Calculated properties

* Ba3YHf2O9 (space group P-3m1, No. 164): PBEsol average DOS within approximately ±0.4 eV of the Fermi level 0.700 states/eV per atom, VRH shear modulus G 76.95 GPa, Young's modulus (Voigt–Reuss–Hill average) 195.0 GPa, C11 237.7 GPa, C12 82.96 GPa, C13 98.52 GPa
* V2CS2 (space group P-3m1, No. 164), neutral sulfur-on-carbon antisite (S(C)), 35-site supercell: TM average DOS within approximately ±0.4 eV of the Fermi level 0.443 states/eV per atom
* La2ZnGe (space group Fm-3m, No. 225), gadolinium replacing lanthanum (GdLa), substituted fraction x = 1/16: PBEsol average DOS within approximately ±0.4 eV of the Fermi level 0.776 states/eV per atom, degree of spin polarisation around EF -6.96 %, total spin magnetic moment of the cell 7.101 μ_B, largest on-site spin moment 7.076 μ_B
* LaAu4Ag2 (space group I4/mmm): HSE06 average DOS within approximately ±0.4 eV of the Fermi level 0.399 states/eV per atom, VRH shear modulus G 25.39 GPa, Young's modulus (Voigt–Reuss–Hill average) 70.16 GPa, C11 129.1 GPa, C12 90.86 GPa, C13 70.88 GPa
* In3AlN3As (space group Pm, No. 6), phosphorus replacing arsenic (PAs), substituted fraction x = 1/4: r2SCAN+D3(BJ) (remark: doubtful: the cells may differ in a second way, such as a distortion that only some of them made, so their differences needn't come from the stated change) average DOS within approximately ±0.4 eV of the Fermi level 0.052 states/eV per atom
* Ta2W2S3Se5 (space group Cm, No. 8): mTASK average DOS within approximately ±0.4 eV of the Fermi level 0.294 states/eV per atom
* Ca2AlO4 (space group I4/mmm, No. 139), neutral oxygen vacancy (VO) (next to 2 Al), 35-site supercell: LDA average DOS within approximately ±0.4 eV of the Fermi level 0.575 states/eV per atom
* IrCoPtAl (space group P4mm), Ge substituting for Al, 25% Ge: HISS average DOS within approximately ±0.4 eV of the Fermi level 0.219 states/eV per atom, degree of spin polarisation around EF -11.98 %, total spin magnetic moment of the cell 10.71 μ_B, largest on-site spin moment 2.553 μ_B
* nickel monosilicide (space group Pmmn, No. 59): r2SCAN average DOS within approximately ±0.4 eV of the Fermi level 0.263 states/eV per atom
* Zr6BiSb (space group Pm-3), neutral Sb vacancy, 32-atom cell: HSE06 average DOS within approximately ±0.4 eV of the Fermi level 1.026 states/eV per atom
* VMo2NbSe8 (space group P-6m2, No. 187), neutral selenium vacancy (Vac(Se)) (site 1 of 4), 36-site supercell: r2SCAN+rVV10 average DOS within approximately ±0.4 eV of the Fermi level 0.345 states/eV per atom, degree of spin polarisation around EF -0.16 %, total spin magnetic moment of the cell 3.04 μ_B, largest on-site spin moment 1.140 μ_B
* Y9In3N2 (space group P-3m1, No. 164), lead replacing indium (PbIn) (site 2 of 2), substituted fraction x = 1/6: PBEsol average DOS within approximately ±0.4 eV of the Fermi level 0.700 states/eV per atom
* Y2Au3Ga4Al (space group C222, No. 21), zinc replacing gallium (ZnGa) (site 3 of 3), substituted fraction x = 1/12: r2SCAN average DOS within approximately ±0.4 eV of the Fermi level 0.357 states/eV per atom
* Hf2Ga2Al (space group P4/mbm, No. 127), scandium replacing hafnium (ScHf), substituted fraction x = 1/16: MS-PBEl average DOS within approximately ±0.4 eV of the Fermi level 0.418 states/eV per atom
* Au2Al (space group Cmc21), neutral Au vacancy (10-fold site), 36-atom cell: optPBE-vdW average DOS within approximately ±0.4 eV of the Fermi level 0.302 states/eV per atom
* CrWTiHf2N5 (space group Imm2, No. 44): v2-sregTM average DOS within approximately ±0.4 eV of the Fermi level 0.409 states/eV per atom, degree of spin polarisation around EF -11.74 %, largest on-site spin moment 2.305 μ_B
* TiCu6GeSe8 (space group I-4m2, No. 119), tellurium replacing selenium (TeSe) (next to 3 Cu and 1 Ti), substituted fraction x = 1/16: HSE06 average DOS within approximately ±0.4 eV of the Fermi level 0.459 states/eV per atom
* La4Sb3Bi (space group I4/mmm, No. 139): r2SCAN average DOS within approximately ±0.4 eV of the Fermi level 0.122 states/eV per atom
* Nb3Te (space group Pm-3n), As substituting for Nb, 8.33% As: r2SCAN+SOC average DOS within approximately ±0.4 eV of the Fermi level 0.555 states/eV per atom
* MgY2ScC (space group P4/mmm, No. 123): WC average DOS within approximately ±0.4 eV of the Fermi level 0.937 states/eV per atom
* Sc6PTe3Se2 (space group C2/m, No. 12), neutral tellurium-on-selenium antisite (TeSe), 36-site supercell: SOGGA average DOS within approximately ±0.4 eV of the Fermi level 0.473 states/eV per atom
* SrHgSn (space group Cmc2_1, No. 36): vdW-DF3-opt1 average DOS within approximately ±0.4 eV of the Fermi level 0.181 states/eV per atom
* Ba2AgB2S6 (space group C2/m, No. 12): r2SCAN+D3(BJ) average DOS within approximately ±0.4 eV of the Fermi level 0.131 states/eV per atom
* InCoSb (space group F-43m, No. 216), neutral indium-on-cobalt antisite (InCo), 24-site supercell: MS0 average DOS within approximately ±0.4 eV of the Fermi level 0.387 states/eV per atom